Calculations on PdSbTl [P213, No. 198] with r²SCAN yield a mass density of 9.66 g/cm^3, an energy relative to the most stable decomposition products of 128 meV atom⁻¹, a cohesive energy Ec of 3.07 eV per atom and a DOS at EF of 0.67 per eV per atom.
With r²SCAN+rVV10, we obtain for Na6ZnS4 [P63mc] a mass density of 2.38 g/cm^3, an energy relative to the most stable decomposition products of -19 meV atom⁻¹ and a cohesive energy Ec of 3.14 eV per atom.